Simulation summary

θ-CuAl₂ with S substituted on Al sites at the (112)[11̄0] symmetric tilt grain boundary, substituting for Al 1.2 Å from the boundary plane, one solute atom per 0.83 nm² by r²SCAN (remark: not checked against measurements) -> E_seg vs. substitutional solute in bulk CuAl₂ (E_seg < 0: segregation favored) -0.25 eV